DFT results

Crystal, Space group, Method, Result
monoclinic C₇H₃NO₆U, P2₁/c, r2SCAN+rVV10, mean Bader effective charge QB of U 3.10 e; mean Bader effective charge QB of C 0.66 e; mean Bader effective charge QB of O -1.13 e; mean Bader effective charge QB of N -1.32 e; mean Bader effective charge QB of H 0.12 e
ganomalite (Ca₅Pb₉MnSi₉O₃₃), -, r2SCAN+U, electron band mass 18.00 m₀
tetragonal Mg₂IrPt, P4/mmm, r²SCAN, unscreened intraband plasma energy 6.44 eV; unscreened plasma energy (minimum over polarisation directions) 5.44 eV; energy of the lowest plasmon mode 16.71 eV; −ε1/ε2 at 633 nm 0.56; solar absorptance of an opaque sample 31 %; T_lum (film thickness 10 nm) 26 %
barium monoferrite (BaFe₂S₄), -, r²SCAN, "mh (∥ ab) 5.4 m₀; m*h,∥c 0.77 m₀"
Mg14FeAlO16, Pmmm, r2SCAN+U shifted to the HSE06 gap, RI (long-wavelength limit) 1.76; ε∞ 3.11; refractive index at a wavelength of 589 nm 1.79; optical anisotropy Δn in the long-wavelength limit 0.008; birefringence (λ = 589 nm) 0.010; direct absorption onset at α = 1 μm⁻¹ 4.25 eV
orthorhombic VCrRhIr, Pmmm, r²SCAN, σ_abs/V for a small spherical nanoparticle in water at λ = 400–700 nm 8.1 μm²/μm³; σ_abs/V for a small spherical nanoparticle in water at λ = 700–1350 nm 2.5 μm²/μm³
orthorhombic Ga, Cmcm, r²SCAN, formation energy 0.1 eV per atom
trigonal BaInBi, P3m1, r2SCAN+rVV10, n-type DOS effective mass 1.5 m₀; Nc at room temperature 4.5e+19 cm^-3; CB1–CB2 separation 0.38 eV; hole effective mass 0.23 m₀; hole density-of-states effective mass 0.98 m₀; effective valence band density of states (300 K) 2.4e+19 cm^-3